Task: estimate the HSEsol result for K3P (space group P63cm).
Answer: magnetic moment per atom 0.00 μB/atom